- Co6PtGe4 (P3m1): BEEF-vdW net magnetization 0.3 μB/atom
- triclinic C<sub>18</sub>H<sub>10</sub>Cl<sub>2</sub> (P-1), at 2 GPa: r2SCAN+D3(BJ) (remark: doubtful: two programs disagree under rVV10) electron effective mass m* 4.07 m₀